Q: What does GGA-PBEsol give for K3Cd3OCl8 (P1, no. 1) (middle dopant pair)?
A: The minimum distance between the two oxygen atoms is 3.592 angstrom.